Computed values

Compound; System; Functional; Remark; ΔE_B(In 3d) with respect to the pristine-film In average [eV]
a-InGaZnO4 (low density, 4.75 g/cc); "In atom (with a share of the trapped electrons; neighbours O at 2.16, 2.34 and 2.46 Å; nearest metal Zn at 2.99 Å; 2.49 Å from the defect) at interstitial H (charge -1; as a hydroxyl; nearest metals Ga at 2.4 Å, In at 2.5 Å, In at 2.6 Å, In at 2.8 Å and Ga at 3.0 Å)"; LAK ΔSCF on r²SCAN geometries; "not checked against measurements; a learned potential made the glass; it may ionize in a larger cell; metals trap two of the electrons, and in HSE06 such forms are almost never as stable as charge +1; without the cell's charged background, about 0.2 eV higher per unit of positive charge"; -0.86